Pt2Si (I4/mmm), interstitial S; r2SCAN; volume change on inserting one S atom 20.2 Å^3; difference in total cell magnetic moment (with minus without one interstitial S atom) 0.00 μ_B
PbBe35(CN2)36 (I-42m); HSE06; calculated Eg 4.48 eV
MoCd₃₁O₁₆Te₁₆ (C2); r2SCAN (remark: the magnetic order is undecided); maximum local magnetic moment 0.50 μ_B; μ_0M_s 0.01 T; spin polarization ratio at the Fermi energy (absolute value) 3 %; ferromagnetic stabilization energy relative to the lowest competing magnetic order 0.0 meV per magnetic atom
LuAl7Ge8O28 (P1), no spin; HSE06; density ρ 4.45 g/cm^3
BeZnTe₂ (I-42d); HSE06; calculated Eg 2.78 eV
Al4C2SeS (I-4), Cu on Al's site; r2SCAN, against HSE06's band edges; donor depth below Ec 1.85 eV; acceptor CTL w.r.t. VBM 1.29 eV; depth of the defect's deepest level from the nearer band edge 1.00 eV; defect emission peak energy 1.04 eV; classical capture barrier height in the configuration coordinate diagram 1.07 eV
Ag₈BAs₇Se₁₆ (P-1); r2SCANh; volume per atom 23.3 Å^3/atom
Rh3Sn7 (Im-3m), (211) surface; r2SCAN; surface energy σ 0.66 J/m²